Formula & Space group & System & Functional & Density of states within about 0.4 eV of the Fermi level [states/eV per atom] \\
\hline
tetragonal PbSnIr & P4/nmm & 1 + 1 superlattice & AM05 & 0.439 \\